DFT results

Compound  Case  Method  Remark  Result
amorphous SiO2 with 4.1 F per nm²  ligand transfer F* + GeCl4 → Cl* + GeFCl3, which hands Cl to a top Si atom (originally bonded to 3 O and 1 F), 1.45 nm² cell  RPBE//r²SCAN+rVV10  r2SCAN+rVV10 missed its lab check on barriers; one patch of a glass that a learned potential made; the surface is metastable, as it has a lower form  energy barrier from the adsorbed state 2.04 eV; ΔE_TS (relative to the separated reactants) 2.45 eV; E_TS − E_products(ads) 0.48 eV; overall activation barrier including product desorption (maximum energy increase from any state to a subsequent one) 2.45 eV
mono-Br-terminated Ge(111), one Br per top-layer Ge  etch step (*Ge)2GeBr2 + H2O(g) → (*Ge)GeBr2(OH) + *GeH (H2O breaking the Ge-Ge back bond; once the site has reacted with 1 Br2), 1.25 nm^2 surface supercell  r²SCAN+rVV10  this method missed its lab check on barriers; a barrierless path may exist; a higher saddle may lie on the way; an adsorbed atom starts beneath the surface; includes the strain of a crowded layer; other bonds change too; the saddle covers only a later part of the step  energy barrier from the start of the reaction path 0.73 eV; ΔE_TS (relative to the separated reactants) -1.44 eV